Calculated properties

Within r²SCAN, CaAu4Zn6 (space group P-6m2) is found to have a real dielectric function ε_1(633 nm) of -22 and an ε_2 at 633 nm of 15.

Within r²SCAN, InPd3Sr2 (space group P6_3/mmc) is found to have a real dielectric function ε_1(633 nm) of -4.7 and an ε_2 at 633 nm of 13.

Pd2RhSc (space group P4/mmm) was studied in r²SCAN, where its real dielectric function ε_1(633 nm) equals 4.0 and its ε_2 at 633 nm equals 15.

Pt2Sc4Sn (space group P6_3/mmc) was studied in r²SCAN, where its real dielectric function ε_1(633 nm) equals 0.22 and its ε_2 at 633 nm equals 12.

Within r²SCAN+U, F6LiV2 (space group P4_2/mnm) is found to have a real dielectric function ε_1(633 nm) of 1.9 and an ε_2 at 633 nm of 0.00.

Within r²SCAN, Cu2Mg2Pd (space group R-3m) is found to have a real dielectric function ε_1(633 nm) of -11 and an ε_2 at 633 nm of 6.3.

Within r²SCAN, Zr2Ni3 (space group Fdd2) is found to have a real dielectric function ε_1(633 nm) of 0.65 and an ε_2 at 633 nm of 30.

Within r²SCAN, Co2CrTi3 (space group Cmmm) is found to have a real dielectric function ε_1(633 nm) of 7.2 and an ε_2 at 633 nm of 24.

ordered V2Sn0.5Ge0.5N (space group P-6m2) was studied in r²SCAN, where its real dielectric function ε_1(633 nm) equals -1.2 and its ε_2 at 633 nm equals 16.

TiNbGe (space group P4/nmm) was studied in r²SCAN, where its real dielectric function ε_1(633 nm) equals 2.2 and its ε_2 at 633 nm equals 20.

PtZr4 (space group I4/m) was studied in r²SCAN, where its real dielectric function ε_1(633 nm) equals -7.3 and its ε_2 at 633 nm equals 21.

Ca2GaMg3 (space group R-3m) was studied in r²SCAN, where its real dielectric function ε_1(633 nm) equals -14 and its ε_2 at 633 nm equals 11.

Ag8Ba3Zn3 (space group Immm) was studied in r²SCAN, where its real dielectric function ε_1(633 nm) equals -11 and its ε_2 at 633 nm equals 15.

Within r²SCAN, RhScTi (space group P4/nmm) is found to have a real dielectric function ε_1(633 nm) of -2.8 and an ε_2 at 633 nm of 28.

HoInZn (space group P6_3/mmc) was studied in r²SCAN, where its real dielectric function ε_1(633 nm) equals -2.0 and its ε_2 at 633 nm equals 12.

Within r²SCAN, Al16Co3Sc4 (space group P4/mmm) is found to have a real dielectric function ε_1(633 nm) of 4.7 and an ε_2 at 633 nm of 25.

Au6Sn3Sr2 (space group P-62m) was studied in r²SCAN, where its real dielectric function ε_1(633 nm) equals -6.8 and its ε_2 at 633 nm equals 18.

ZrNbAlC (space group P63mc) was studied in r²SCAN, where its real dielectric function ε_1(633 nm) equals 5.8 and its ε_2 at 633 nm equals 17.

Within r²SCAN, GaPt2Sc (space group Cmcm) is found to have a real dielectric function ε_1(633 nm) of 1.6 and an ε_2 at 633 nm of 19.

Within r²SCAN, B2CCo2Sc (space group I4/mmm) is found to have a real dielectric function ε_1(633 nm) of -1.2 and an ε_2 at 633 nm of 28.

Within r²SCAN, Ag6Ga5 (space group C2/m) is found to have a real dielectric function ε_1(633 nm) of -26 and an ε_2 at 633 nm of 19.

AlGa6Mg12 (space group R-3) was studied in r²SCAN, where its real dielectric function ε_1(633 nm) equals -37 and its ε_2 at 633 nm equals 23.

Cu6Ga6Sr (space group Immm) was studied in r²SCAN, where its real dielectric function ε_1(633 nm) equals -11 and its ε_2 at 633 nm equals 28.

AgLa2Pt3Sn4 (space group P-4m2) was studied in r²SCAN, where its real dielectric function ε_1(633 nm) equals 1.4 and its ε_2 at 633 nm equals 16.